Lu5ScTaO12 (P1)
functional: DFT-PBEsol
calculated energy band gap: 0.00 eV